Within r2SCAN+rVV10, the ligand transfer O* + COF2 → O-COF* + F*, which hands F to a top Zr atom (originally bonded to 6 O) on bare m-ZrO2(-111) surface (1.33 nm² cell) (remark: the saddle covers only a later part of the step) is found to have a Bader charge of the reacting Zr atom at the transition state of 2.69 e, a Bader charge of the reacting O atom at the transition state of -1.29 e, a Bader charge of the reacting C atom at the transition state of 2.37 e and a Bader charge of the reacting F atom at the transition state of -0.65 e.